Simulation summary

Task: estimate the GGA-PBEsol result for YScInN3 (space group I4mm, #107).
Answer: cell volume per atom 12.9 Å³ per atom

Q: What does SevenNet-l3i5 (machine-learned potential) give for WMoC (space group I-4m2, #119) (+0.8% [110] uniaxial strain)?
A: The cell volume per atom is 12.7 Å³ per atom.

Q: What does GGA-PBEsol give for GaAl2B2N5 (space group Cm, #8) (+1% [001] uniaxial strain)?
A: The cell volume per atom is 8.7 Å³ per atom.

Task: estimate the SevenNet-0 (machine-learned potential) result for ordered AlP0.75As0.25 (space group R-3m, #166).
Answer: cell volume per atom 16.7 Å³ per atom